First-principles data

DFT-r2SCAN run on CsCl-type CoGa, no spin finished: formation energy = -0.16 eV per atom [lab value: CoGa (B2, Pm-3m): formation enthalpy -71 kJ/mol]